Simulation summary

Q: What does r²SCAN give for the (110) surface plane of Cs2KCrBr6 (Fm-3m) (film 11.8 angstroms in thickness)?
A: The VBM depth below vacuum is 6.1 eV.

Q: What does HISS give for the (110) surface plane of TiNbO4 (I4_1md) (film 9.4 angstroms in thickness) (remark: doubtful: this k-mesh is coarse for a metal)?
A: The VBM depth below vacuum is 5.4 eV.

Q: What does LDA give for a thin film exposing the (110) face of InP (indium phosphide) (around 10 angstroms thick, outermost phosphorus swapped out for arsenic)?
A: The VBM depth below vacuum is 5.0 eV.

Q: What does r²SCAN give for the (11-20) surface plane of RbNiInCl6 (P312) (film 9.5 angstroms in thickness)?
A: The VBM depth below vacuum is 6.9 eV.

Task: estimate the PBEsol result for the (010) surface plane of LaYO4 (Cm) (film 5.9 angstroms in thickness).
Answer: VBM depth below vacuum 3.7 eV

Q: What does mBEEF give for the (010) surface of Y2Se3 (C2/c) (6.0 Å film)?
A: The VBM depth below vacuum is 5.7 eV.

Task: estimate the r2SCAN+rVV10 result for a freestanding sheet of CoSeBr (C2/m) (layer count 4).
Answer: VBM depth below vacuum 5.7 eV

Q: What does r²SCAN give for the (010) surface of PbSnS2 (Pmmn) (11.7 Å film)?
A: The VBM depth below vacuum is 4.4 eV.